Calculated properties

r2SCAN run on TaVO₅ (space group P4/nmm), neutral Va_V, 28-atom cell, from the pure elements (remark: doubtful: it includes the strain energy of another functional's geometry) finished: defect formation energy = 16.68 eV
HSE06 run on HfNi11P (space group C2/m), neutral Ni vacancy (next to 10 Ni), 26-atom cell, from the pure elements (remark: doubtful: it includes the strain energy of another functional's geometry) finished: defect formation energy = -3.05 eV
PET-OMat-S (machine-learned potential) run on Ba₂Au (space group I4/mcm), neutral Vac_Au, 24-atom cell, Ba-rich finished: defect formation energy = 0.12 eV
PBEsol run on CrPd₁₄Ga (space group P4/mmm), neutral Vac_Pd (site 3 of 5), 32-atom cell, from the pure elements finished: defect formation energy = 1.68 eV